hydroxylated m-ZrO2(-111) with 4.5 bridging OH/nm², reaction O-H* + Ru(EtCp)2 → O-Ru(EtCp)* + EtCpH (Ru(EtCp)2 = bis(ethylcyclopentadienyl)ruthenium) at a full inhibitor layer of (dimethylamino)trimethylsilane (bound by SiMe3(NMe2) + H* → SiC3H9* + C2H7N; 3.0 per nm²), less one molecule per cell,, lateral cell area: 1.33 nm² / rev-vdW-DF2//r²SCAN+rVV10 (remark: not checked against measurements) / transition-state level, with the zero of energy at the separated reactants 2.24 eV / activation barrier from the adsorbed state 3.04 eV / change in transition-state energy on inhibition, inhibited minus uninhibited, most favourable site on each surface 1.36 eV / final-state energy with products adsorbed, relative to reactants at infinite separation 1.53 eV / ΔE_rxn (separated reactants → separated products) 1.14 eV
neutral Br atom interacting with a neutral Mo atom in vacuum, unrestricted formalism, lowest electronic state obtained / scalar-relativistic r²SCAN / net unpaired electron count at an internuclear distance of 0.35 Å 1 / net unpaired electron count at an internuclear distance of 0.4 Å 1 / net unpaired electron count at an internuclear distance of 0.45 Å 1 / net unpaired electron count at an internuclear distance of 0.5 Å 3 / net unpaired electron count at an internuclear distance of 0.6 Å 1 / net unpaired electron count at an internuclear distance of 0.7 Å 1
m-hafnia, phosphorus replacing oxygen (P_O), charge +2, spin 1/2, on the O site with 3 Hf at a mean 2.08 Å, about C1 symmetry, nucleus: P with 1 O at 1.69 Å and 3 Hf at 2.50 to 2.82 Å, part of the defect and with the most spin / HSE (remark: this charge is never the stable one; the isotropic part lacks core polarization) / ³¹P Fermi contact hyperfine constant 231 MHz / axial hyperfine parameter b of phosphorus-31 (with A∥ = a + 2b) 229 MHz
Mo(PF3)6 adsorbed on (112)-oriented, Si-terminated tetragonal MoSi2 after predeposition of 15.7 Si atoms per nm², simulation cell of 1.65 nm² in the surface plane / rev-vdW-DF2 (remark: this method missed its lab check on clean surfaces; the surface itself rearranges; the layer rearranges into a lower form than its reference; the search may have missed a lower arrangement of the layer; the layer is metastable) / energy of adsorption (negative = exothermic) -1.02 eV / shift in adsorption energy vs. the clean surface (positive if weaker) -0.51 eV